Simulation summary

We ran optB88-vdW//r2SCAN+rVV10 on the reaction HfCl4 → HfCl3* + Cl* on bare C54-TiSi2(001) (1.57 nm² cell) (remark: r2SCAN+rVV10 missed its lab check on barriers; an unconfirmed saddle; other bonds change too; the saddle may be that of another motion; the slab has a lower form) and found that its activation barrier (from the adsorbed state) is 0.08 eV and its transition-state energy (relative to the separated reactants) is -3.22 eV.
When a 5-layer stack of WSe2 in AbA CaC BcB CaC AbA stacking (sites lettered from the bottom, anions in capitals) is calculated with DFT-LDA (remark: not checked against measurements), the mean electrostatic potential at layer 2's atoms minus layer 1's (from the bottom) is 78.0 mV, the mean electrostatic potential at layer 3's atoms minus layer 2's (from the bottom) is 63.5 mV, the mean electrostatic potential at layer 4's atoms minus layer 3's (from the bottom) is -63.5 mV and the mean electrostatic potential at layer 5's atoms minus layer 4's (from the bottom) is -78.0 mV.
We ran transition-state theory on r2SCAN+rVV10 on the etch step *AlF2 + *O + HF(g) + HF(g) → *AlF2-F + *O-H + HF(g) (HF splitting its H-F bond over AlF2 and O, with a second HF as the proton's relay) on amorphous Al2O3 with 7.2 F per nm² (at a site with one Al that starts bonded to F at 1.65, F at 1.72, O at 1.79 and O at 1.82 Å, 1.11 nm² cell) (remark: not checked against measurements; a higher saddle may lie on the way; a lower path may exist; one patch of a glass that a learned potential made; one site of one small amorphous model; the barrier may be largely the molecule's release from another site; the products lie above the transition state; the surface is metastable, as it has a lower form) and found that its log10 of the rate constant of crossing the barrier in s⁻¹ (from the adsorbed state, 25 °C) is -3.8, its log10 of the rate constant of crossing the barrier in s⁻¹ (from the adsorbed state, 250 °C) is 3.6 and its log10 of the rate constant of crossing the barrier in s⁻¹ (from the adsorbed state, 600 °C) is 7.5.
When wurtzite-structure GaN with 50% of its cation sites occupied by Sc ((0001) thin film under 0% biaxial strain, one quasirandom Ga24Sc24N48 supercell) is calculated with DFT (PBEsol) (remark: not checked against measurements), the electromechanical coupling kt² is 27.1 %.
We ran r2SCAN+rVV10 on the etch step PF3(g) → F (on 2 Zn) + PF2 (on 1 O and 1 Zn) (PF3 breaking its P-F bond) on clean wurtzite ZnO(10-10) surface (periodic slab with a lateral area of 1.34 nm²) (remark: charges from the smooth valence density) and found that its total Bader charge of the atoms that came from the gas (with the products adsorbed) is -0.03 e.
When Re(Al) in AlN (aluminum nitride) (net charge: +2, number of unpaired electrons: 2) is calculated with r2SCAN + T-matrix (remark: not checked against measurements; the defect's scattering is probably a little low; a weak resonance can come from the cell's size; leaves out scattering by the defect's spin or reorientation), the resonant phonon-scattering frequency is 2.5 THz.
When the reaction TeBr3(g) + e⁻ → TeBr2(g) + Br⁻(g) is calculated with CCSD(T)//ωB97X-D3(BJ) (remark: not checked against measurements), the thermochemical threshold energy at 0 K is -2.28 eV.
When an O atom (bonded to 4 In at 2.16 to 2.32 Å) in amorphous In-Ga oxide (In:Ga = 1:1) (defect-free, quenched sample 4) is calculated with r2SCAN meta-GGA (remark: such values missed their lab check; a learned potential made the glass), the quadrupole coupling C_Q of ¹⁷O is -1.97 MHz and the field-gradient asymmetry η is 0.61.
We ran HSE06 on r2SCAN+rVV10 geometries on polar Pca2₁ HfO2 containing Al on 6.25% of cation sites together with compensating O-site vacancies on 1.56% of O sites (on a (111) polar-phase template at +2% epitaxial strain, in its own energetically favored orientation, one Hf30Al2O63 quasirandom configuration) (remark: not checked against measurements) and found that its energy relative to the polar Pca21 film is 0.0 meV per formula unit.
We ran r2SCAN meta-GGA on tetragonal P42/nmc HfO2 co-doped with Ta on 3.12% of cation sites and N on 1.56% of anion sites (0 GPa, Hf31TaO63N quasirandom supercell, single configuration) (remark: not checked against measurements; the tetragonal cell is distorted, and is tetragonal only on average; the cell is held, and may deform if free) and found that its mean optical permittivity is 4.72.
When H adatom on the Ru(0001) surface with an initial CH areal density of 13.8 nm⁻² (simulation cell of 1.02 nm² in the surface plane) is calculated with r2SCAN+rVV10//rev-vdW-DF2 (remark: the same calculation in rev-vdW-DF2 missed its lab check on clean surfaces), the formation energy (against H2(g)) is -0.23 eV and the change in adsorption energy from the clean surface (positive if weaker) is 0.50 eV.
We ran r2SCAN-D4//ωB97X-D3(BJ) on the reaction TiF2(OH)(g) → TiF2(g) + OH(g) (remark: not checked against measurements) and found that its bond dissociation energy at 0 K is 5.19 eV.
When 1/2⟨110⟩ edge dislocation with an Cl interstitial in Cu (copper) in Fm-3m (dislocation with b = 1/2⟨110⟩ lying along ⟨112⟩ in the (111) slip plane, defect–image distance 8.7 Å along the line) is calculated with r2SCAN on PBEsol geometries (remark: this method missed its lab check), the binding energy to the dislocation (positive if they attract) is 2.02 eV.
We ran transition-state theory with Eckart tunneling on ωB97M-V//ωB97X-D3(BJ) on CuI + Si2H6 → Cu(SiH3) + SiH3I (silylation, gas phase) (remark: not checked against measurements; overstated, as the saddle lies below the reactants) and found that its log10 of the rate constant in cm³ molecule⁻¹ s⁻¹ (100 °C, high-pressure limit) is -14.0, its log10 of the rate constant in cm³ molecule⁻¹ s⁻¹ (200 °C, high-pressure limit) is -13.8, its log10 of the rate constant in cm³ molecule⁻¹ s⁻¹ (300 °C, high-pressure limit) is -13.6 and its log10 of the rate constant in cm³ molecule⁻¹ s⁻¹ (400 °C, high-pressure limit) is -13.5.
We ran PBEsol on r2SCAN geometries on an additional sodium atom in the amorphous Ta50Si20N30 matrix (geometry-optimized from the largest cavities, site average) (remark: the same calculation in r2SCAN missed its lab check; a learned potential made the glass; some hops don't start from their lowest state; single hops understate the barrier to diffusion) and found that its barrier of the easiest single hop is 1.88 eV and its solution energy at the easiest hop's saddle (against bulk Na) is 3.29 eV.
We ran DFT-LDA on perovskite (SrTiO3)_4 containing 1 Ti-site Al and 1 O-site F (lowest-energy configuration found, zero stress, space group P4, pseudocubic axes a ≤ b ≤ c, single-domain response at 0 K and constant strain) (remark: the same calculation in r2SCAN+rVV10 missed its lab check; a very soft mode makes the permittivity uncertain along one axis; omits the quantum motion that keeps real SrTiO3 non-polar) and found that its mean static permittivity is 83.4, its static permittivity along a is 90.4, its static permittivity along b is 90.4 and its static permittivity along c is 69.6.
When the gas-phase reaction CH2CHC(O)CHCHCCH → CHCCHCHCO + CH2CH is calculated with RPBE//PBE0-D3(BJ) (remark: not checked against measurements), the reaction enthalpy at 298 K is 309.4 kJ/mol.
We ran r2SCAN+rVV10//rev-vdW-DF2 on dissociation of adsorbed CH3C(CH3)CH3 into CH3C(CH2)CH3* and H* on Si-terminated t-WSi2(112) (tetragonal) (remark: not checked against measurements) and found that its reaction energy (each species adsorbed separately) is 0.17 eV.
When the protolytic elimination of HCl from TiCl4 + H2O2 to form Ti(OOH)Cl3 in the gas phase is calculated with ωB97X-D3(BJ), the reaction entropy at 298 K and 1 bar is -3.3 J/(mol K) and the zero-point contribution to the reaction enthalpy is -8.3 kJ/mol.
We ran PBEsol (partly with r2SCAN force constants) + T-matrix and Boltzmann transport on Au(Si) in 3C-silicon carbide in F-43m (charge q = 0, 2S = 3, n_def = 1×10²⁰ cm⁻³, T = 300 K, BTE-RTA) (remark: the same calculation in r2SCAN missed its lab check; leaves out scattering by the defect's spin or reorientation; from a small supercell, whose images affect the defect strongly) and found that its phonon frequency (below which 50% of the heat is carried) is 6.1 THz and its phonon mean free path (below which 50% of the heat is carried) is 110 nm.
We ran r2SCAN ΔSCF on HSE06 geometries on a Si atom (bonded to 1 H at 1.49 Å and 3 Si at 2.34 to 2.35 Å; 0.8 Å into the Si from the interface) in a stack of SiO2 on Si(111) (remark: atoms' shifts narrowly missed their lab check; one small model of the interface; the frozen core made Si's shifts 12% too large in test molecules) and found that its core-level Si 2p binding-energy shift (relative to the mean line inside the Si) is 0.08 eV.
We ran binary-encounter-Bethe (BEB) theory on Hartree-Fock orbitals with an ωB97M-V threshold on gaseous RhCp(C2H4) (name: (cyclopentadienyl)(ethylene)rhodium) (remark: not checked against measurements; Hartree-Fock's electronic state may differ from DFT's) and found that its peak total electron-impact ionization cross section is 21.9 Å² and its electron energy at the peak of the ionization cross section is 75 eV.
When the (Sn(Ga) + F(i)) complex in InGaZnO4 (IGZO) in P2/m (Ga and Zn ordered in rows, charge +1, spin 1/2, about Cs symmetry, nucleus: O with 1 Ga at 1.90 Å and 2 Zn at 1.99 Å, 2.22 Å from the atom with the most spin) is calculated with r2SCAN on HSE06 geometries (remark: in a test radical the isotropic part was over 25% off the all-electron value), the isotropic ¹⁷O hyperfine coupling a is -81.8 MHz and the axial ¹⁷O hyperfine coupling b (A∥ = a + 2b) is -70.1 MHz.
We ran r2SCAN+rVV10 on one H2O molecule in amorphous Zr2Al2O7 (remark: not checked against measurements; a learned potential made the glass; for the intact gas, which may also react with the glass) and found that its solution energy at the lowest site (from the free gas, negative if bound, median over 5 cells) is -0.69 eV and its solution energy at the lowest site with zero-point energy (from the free gas, negative if bound, median over 5 cells) is -0.56 eV.